Calculated properties

* BaZnGe in #194, +1.6% (0001) biaxial strain: DFT (r2SCAN) (remark: without LO-TO splitting) highest phonon wavenumber at q = 0 (without LO–TO splitting) 178 1/cm
* HgAlTlSnBr4 in Cm: DFT (r2SCAN) (remark: doubtful) electron band mass 0.38 m₀
* TeP<sub>2</sub>O<sub>6</sub>F<sub>2</sub> in #147: r2SCAN+D3(BJ) calculated E<sub>gap</sub> 4.26 eV
* SrGa<sub>2</sub>Si<sub>2</sub> in #164: DFT (PBEsol) heat of formation -0.25 eV atom⁻¹
* GaSb<sub>2</sub>BAs<sub>4</sub> in #156: DFT (r2SCAN) lowest q = 0 optical phonon frequency ν<sub>opt</sub> (minus sign if imaginary) -27.56 1/cm
* zinc sulfide (ZnS) in #186: DFT (r2SCAN) lowest q = 0 optical phonon frequency ν<sub>opt</sub> (minus sign if imaginary) 20.39 1/cm, mean clamped-ion dielectric constant 5.425, direction-averaged n(0) 2.329, double refraction (n<sub>e</sub> − n<sub>o</sub>) 0.003; vs measured: ZnS (sphalerite, F-43m): refractive index = 2.35 (at 589 nm); ZnS (wurtzite, P63mc): size of the birefringence = 0.004 (single crystal, at 1400 nm); ZnS (zincblende, F-43m): electronic permittivity = 5.14
* In<sub>2</sub>BiSbSe<sub>4</sub>Te<sub>2</sub> in #8: PBEsol0 calculated E<sub>g</sub> (direct) 1.416 eV
* ScZrRuAu in #99: MACE-MPA-0 (machine-learned potential) isotropic shear modulus μ (Hill approximation) 39.28 GPa, VRH Young's modulus 106.2 GPa, elastic tensor component C<sub>11</sub> 191.7 GPa, elastic tensor component C<sub>12</sub> 73.66 GPa, elastic tensor component C<sub>13</sub> 103.5 GPa, elastic tensor component C<sub>33</sub> 136.8 GPa